Computed values

Ti₂Mn₂Ir₂GaGe [P4̄m2] / r²SCAN / average Ti Bader charge 1.36 e / average Mn Bader charge 0.41 e / average Ir Bader charge -1.71 e / average Ga Bader charge 0.10 e / average Ge Bader charge -0.23 e
C₄H₁₀K₂O₁₂P₄Zn₂ [P1̄] / r2SCAN+rVV10 / elastic stiffness C24 -2.2 GPa / elastic stiffness C25 0.4 GPa / elastic stiffness C26 -2.4 GPa / elastic stiffness C34 2.4 GPa / elastic stiffness C35 -5.2 GPa / elastic stiffness C36 -0.9 GPa
AuAl₇ [Fm3̄m] / r²SCAN / ħω_p (intraband, unscreened) 7.15 eV / ħω of the lowest plasmon 16.35 eV / plasmonic figure of merit −ε′/ε″ at 633 nm 1.1 / solar absorptivity of the opaque material 16 % / luminous transmittance of a 10 nm thick film 9 % / average interband dielectric loss factor ε″ over the 800–2500 nm band 122
CoPd₂Te₄ [C2/m] / r²SCAN / mean combined spin moment of each Co atom and the polarization it induces 1.37 μB
Tl₃TiOF₅ [P1] / r²SCAN / hole effective mass mh* at 12° from [100] 1.1 m_0 / hole effective mass along a direction 13° from [11̄1̄] 1.9 m_0 / hole effective mass along a direction 8° from [011̄] 9.3 m_0
RbNpCl₅ [C2/c] / HSE06 / theoretical band gap 3.26 eV
Hf₃MoB₄ [Pm] / r²SCAN / average Hf Bader charge 1.46 e / average Mo Bader charge 0.35 e / average B Bader charge -1.18 e
K₂TbIO₆ [Fm3̄m] / r²SCAN / EFG tensor eigenvalue Vzz for K 0.00 ×10²¹ V/m² / EFG tensor eigenvalue Vzz for Tb 0.00 ×10²¹ V/m² / EFG tensor eigenvalue Vzz for I 0.00 ×10²¹ V/m² / EFG tensor eigenvalue Vzz for O 14.4 ×10²¹ V/m² / electric field gradient asymmetry η at the oxygen nucleus 0.00 / absolute value of eQV_zz/h at the oxygen nucleus 8.91 MHz
PuNi₂Si₂ [I4/mmm] / r²SCAN / PDOS(EF) of plutonium 6d orbitals per eV per atom of Pu 0.56 / PDOS(EF) of plutonium 5f orbitals per eV per atom of Pu 1.70 / PDOS(EF) of nickel 3d orbitals per eV per atom of Ni 0.80 / PDOS(EF) of silicon 3p orbitals per eV per atom of Si 0.37
Ag3NbS4 [P-43m] / r2SCAN+rVV10 shifted to the HSE06 gap / lowest photon energy with direct absorption coefficient α_dir ≥ 10 μm⁻¹ 3.10 eV / direct contribution to the absorption coefficient at 589 nm 0.00 per μm / maximum theoretical PV efficiency for a 0.5-micrometer-thick absorber (direct absorption only) 4.9 %
calcium magnesium silicide (CaMgSi) [P4/nmm] / r²SCAN / hole eff. mass (ab plane) 0.23 m_0 / effective mass of holes in the c direction 21 m_0
EuNp₄N₅ [R3̄m] / r²SCAN / Eu spin moment magnitude (with SOC) 6.53 μB / N spin moment magnitude (with SOC) 0.16 μB / total spin magnetization with SOC 19.95 μB per formula unit